Q: What does optB88-vdW give for stannite Cu2ZnSiTe4 (space group I-42m, tetragonal)?
A: The atomic volume is 28.0 Å³/atom.